First-principles data

With HSE06 ΔSCF on r2SCAN+rVV10 geometries, we obtain for a surface Si atom (bonded to 3 Si, and to C of the adsorbate; 0.4 Å below the adsorbate-free surface's top heavy atom; one of 2 alike) beside intact adsorbed CH2 on bare Si(100), with buckled dimers (p(2×2)) (coverage 0.85 per nm²) a core-level Si 2p3/2 binding energy (from the vacuum level of the adsorbate-free surface, calibrated to one measured line) of 104.10 eV and a core-level Si 2p3/2 binding-energy shift (relative to the substrate's own line) of -0.19 eV.